When a surface O atom (bonded to H and Si, and to Al of the adsorbate; donating an H bond to O; 0.1 Å below the adsorbate-free surface's top heavy atom) beside intact adsorbed AlMe2Cl on am-SiO₂ with a surface OH concentration of 4.1 per nm² (θ = 0.69 nm⁻²) is calculated with r2SCAN ΔSCF on r2SCAN+rVV10 geometries (remark: its lab check passed, but had no case like this; one small patch, and a learned potential made the glass; the surface is metastable, as it has a lower form), the core-level O 1s binding energy (from the vacuum level of the adsorbate-free surface, calibrated to one measured line) is 538.98 eV, the core-level O 1s binding-energy shift (relative to the substrate's own line) is 0.77 eV, the initial-state part of the O 1s shift (relative to the substrate's own line) is 0.60 eV and the final-state (screening) part of the O 1s shift (relative to the substrate's own line) is 0.17 eV.
We ran TASK on an O vacancy near the interface of amorphous SiO2 on amorphous InGaZnO4 (model 2) (4.4 Å into the amorphous InGaZnO4 from interface 2, at a site bonded to 1 Ga + 1 In + 1 Zn) (remark: one site in one model; shallow levels aren't counted; the defect moves or rebonds away from this site; a lower structure may be missing) and found that its stable charge with the Fermi level at the VBM of amorphous InGaZnO4 is 2 e and its stable charge with the Fermi level at the CBM of amorphous InGaZnO4 is 0.00 e.